1. tetragonal Au2Pd7Y3 (space group I4/mmm): DFT (r2SCAN) ρ 11.02 g/cc, energy relative to the most stable decomposition products 26 meV/atom, energy of cohesion 4.86 eV per atom, N(E_F) 0.25 per eV per atom
2. TlBaMg3V3O12 (space group Imma): Boltzmann equation in the hybrid HSE06 proportion of lattice thermal conductivity due to interband phonon tunnelling at 300 K (Boltzmann transport, HSE06) 31.94 %, anisotropy factor κ_lat(max)/κ_lat(min) at T = 300 K from the BTE with the HSE06 hybrid functional 1.08, smallest eigenvalue of κ_lat (HSE06, phonon BTE, T = 300 K) 1.51 W/m-K, mean relative phonon linewidth at 300 K (HSE06) 4.4 %, HSE06-BTE ⟨κ_l⟩ at 300 K 1.55 W/m-K
3. orthorhombic Bi2Na (space group Cmmm): r2SCAN+rVV10 K_0 42 GPa
4. cubic ReTeS (space group F-43m), temperature: 600, bands: hse06, carriers: holes, doping: 19: AMSET without the carriers' screening of phonons (r2SCAN's bands fitted to HSE06's, with spin-orbit coupling) ratio of POP to total scattering rate for holes in the pristine crystal at T = 600 K 78 %, Fröhlich scattering rate for holes in the pristine material at 600 K 7.2 per ps, AMSET-predicted p-type electrical conductivity at a carrier density of 10¹⁹ cm⁻³ and T = 600 K 473 S/cm, p-type Seebeck coefficient S (10¹⁹ cm⁻³, 600 K, AMSET) 340 μV K⁻¹
5. trigonal SrMnC2O6 (space group P-31c): r2SCAN+U net magnetization 0.00 Bohr magnetons per atom
6. hexagonal Ga2CaN2 (space group P63/mmc), (21-30) surface plane: DFT (r2SCAN) specific surface energy 1.35 J/m^2
7. cubic YSr3O4 (space group Pm-3m): DFT (r2SCAN) K_0 110 GPa
8. Sn3As4 (space group I-42m), temperature: 300: Boltzmann equation in PET-MAD, on a structure that the potential relaxed and DFT didn't average κ_L at 300 K (MLIP, BTE) 8.55 W/m-K, BTE-calculated κ_latt in the direction of easiest heat flow at 300 K (ML interatomic potential) 9.64 W/m-K, lattice contribution to the thermal conductivity at 300 K, minimized over direction (Boltzmann equation, ML interatomic potential) 8.01 W/m-K, anisotropy factor κ_lat(max)/κ_lat(min) at T = 300 K from the BTE with MLIP force constants 1.20, direction-averaged LTC in the isotopically pure limit at 300 K (MLP-based phonon BTE) 8.83 W/m-K, average phonon broadening relative to mode frequency at 300 K from the BTE with a machine-learning force field 0.50 %
9. hexagonal WSi4As2P4 (space group P-6m2): hybrid DFT (HSE06) calculated lowest direct bandgap 0.95 eV
10. Hf2Al5Si (space group P-4m2): DFT (r2SCAN) K_0 119 GPa
11. BaBi2O4 (space group C2/m), gap: own, wavelength: 193, period: 100, width: 30, height: 150: r2SCAN+rVV10, with independent particles optical constant n of the film at a wavelength of 193 nm 2.08, optical constant k of the film at 193 nm 1.20
12. hexagonal TiNaO2 (space group P63/mmc): DFT (r2SCAN) lowest of the three principal plasma energies 0.03 eV, ratio of the second-largest to the largest principal plasma energy 1, solar absorption efficiency of a flat surface 68 %, visible light transmission (VLT) at 10 nm film thickness 98 %, plasmonic figure of merit −ε′/ε″ at 633 nm 0.00, optical reflectance for 633 nm light 25 %